With r2SCAN, we obtain for Mo4N3Ti in No. 63 a ΔEf of -0.71 eV per atom. Calculations on N2TeZr2 in No. 164 with HSE06 yield a ΔEf of -1.57 eV per atom. With r2SCAN, we obtain for W23Si44Bi8As2 in C2/m a ΔEf of -0.23 eV per atom. Calculations on MnB4 in Immm with r2SCAN yield a ΔEf of -0.22 eV per atom. Calculations on FeO8Pt2Sb in No. 44 with r²SCAN+U yield a ΔEf of -1.21 eV per atom. With r²SCAN+U, we obtain for LaBiAl2Mo2O12 in Pc a ΔEf of -2.57 eV per atom. With r2SCAN, we obtain for Ni10Ge2SbO16 in R-3m a ΔEf of -1.30 eV per atom. With r2SCAN, we obtain for As2CdGe3P4Zn2 in No. 122 a ΔEf of -0.22 eV per atom. With r2SCAN, we obtain for Al2GeO5 in Pnma a ΔEf of -2.73 eV per atom. Calculations on Ge3S8Si in No. 5 with r²SCAN+rVV10 yield a ΔEf of -0.47 eV per atom. Calculations on Li2Rh3As in P-3m1 with r2SCAN yield a ΔEf of -0.46 eV per atom. Calculations on Al8Ba4O15 in No. 182 with r²SCANh yield a ΔEf of -3.24 eV per atom. With r2SCAN, we obtain for CdLi in No. 187 a ΔEf of -0.15 eV per atom. With r2SCAN, we obtain for LaO2 in I4/mmm a ΔEf of -2.89 eV per atom. With r²SCAN+U, we obtain for CuMoO4 in No. 14 a ΔEf of -1.53 eV per atom. Experiment gives CuMoO4 (P-1) a formation enthalpy of -226.6 kcal/mol. Calculations on ClI2Zn in No. 5 with r²SCANh yield a ΔEf of -0.80 eV per atom. With r2SCAN, we obtain for Bi2InO5 in No. 62 a ΔEf of -1.30 eV per atom. Calculations on F12Li3OS2Ta3 in No. 63 with r²SCANh yield a ΔEf of -3.08 eV per atom. With r²SCAN+rVV10, we obtain for B3ON2H in Cm a ΔEf of -1.37 eV per atom. Calculations on BePd2S3 in No. 119 with r2SCAN yield a ΔEf of -0.71 eV per atom. Calculations on GeO4Sn in No. 14 with r2SCAN yield a ΔEf of -1.81 eV per atom. With r²SCAN+rVV10, we obtain for In4OsRh3 in No. 229 a ΔEf of -0.31 eV per atom. With r²SCAN+U, we obtain for O6Pt3Zn in No. 65 a ΔEf of -0.94 eV per atom. Calculations on InTe3Y4 in No. 65 with r²SCAN+rVV10 yield a ΔEf of -1.34 eV per atom.